Calculated properties

r2SCAN meta-GGA run on Ag₄InSc₅ (P4/mmm) finished: mean atomic volume = 20.5 Å^3/atom